First-principles data

With LDA, we obtain for the (100) surface of KTlSe2 (space group I4/mcm) (12.0 Å film) a theoretical band gap of 1.30 eV. With HISS, we obtain for the (010) orthorhombic CoIr surface (space group Pnma, #62) (8.4 Å thick) a theoretical band gap of 0.00 eV. With r²SCAN+D3(BJ)-ATM+SOC, we obtain for Se substituting for Sb in Al6PAs4Sb (space group Pm) (1 in 4) (remark: doubtful: it includes the strain energy of another functional's geometry) a substitution energy of -0.64 eV. With HSE06+D3(BJ), we obtain for a neutral Te-on-Mg antisite in MgGa2Te4 (space group R-3m) (28-atom cell, from the pure elements) (remark: doubtful: it includes the strain energy of another functional's geometry) a formation energy of 3.84 eV. With r²SCAN+SOC, we obtain for the (10-10) surface of La4Au2Ag3 (space group P-3m1) (8.8 Å film) a density of states within about 0.2 eV of the Fermi level of 0.806 states/eV per atom. With N12-SX, we obtain for tetragonal ScMg$_4$Se$_5$ (space group I4/mmm, #139) a density of states within about 0.4 eV of the Fermi level of 0.184 states/eV per atom. Calculations on $\mathrm{Ir_{Ru}}$ in tetragonal ZnRu$_2$O$_6$ (space group P4$_2$/mnm, #136) (site fraction 1/8) with rVV10 (remark: doubtful: the average over energy may be far from the value at the Fermi level itself, and can even change the other way) yield a density of states within about 0.4 eV of the Fermi level of 0.587 states/eV per atom. With PBEsol, we obtain for Te substituting for S (site 1 of 3) in Cd2Hg2S3Se (space group Pm) (1 in 12) a theoretical gap between filled and empty levels of 0.000 eV. With PBEsol, we obtain for tetragonal Mn$_4$Cr$_3$ (space group I4/mmm, #139) (remark: without LO-TO splitting) a highest zone-center phonon of 316 cm-1. Calculations on the (010) monoclinic Ge$_2$Bi$_2$Se$_5$ surface (space group Cm, #8) (11.5 Å thick) with HSE06 (remark: doubtful: it includes the strain energy of another functional's geometry) yield a surface energy of 0.07 J/m2. With v2-sregTM, we obtain for neutral $\mathrm{Cu_{Hf}}$ in hexagonal ZnCuHf (space group P$\bar{6}$m2, #187) (supercell of 36 atoms) a density of states within about 0.4 eV of the Fermi level of 0.690 states/eV per atom. Calculations on the (010) orthorhombic ordered Mg$_{0.5}$Zn$_{0.5}$S surface (space group Pmc2$_1$, #26) (20.3 Å thick) with r2SCAN yield an electron affinity of 3.07 eV. With r2SCAN, we obtain for $\mathrm{Ti_{Sc}}$ in monoclinic RuSc$_2$LiO$_6$ (space group P2$_1$/c, #14) (site fraction 1/8) (remark: not the ground state) a net spin moment of the cell of 11 μB and a largest spin moment on one atom of 1.690 μB. Calculations on the (010) surface of Ti7Nb3 (space group C2/m) (9.2 Å film) with r2SCAN yield a work function of 4.54 eV. With HSE06+D3(BJ), we obtain for a neutral S vacancy (site 3 of 3) in Hf2Zr2S3Se5 (space group P1) (24-atom cell, from the pure elements) (remark: doubtful: it includes the strain energy of another functional's geometry) a formation energy of 4.84 eV. With r2SCAN, we obtain for the (100) tetragonal ordered ZnS$_{0.4}$Te$_{0.6}$ surface (space group I$\bar{4}$m2, #119) (8.2 Å thick) a theoretical smallest direct gap of 1.944 eV.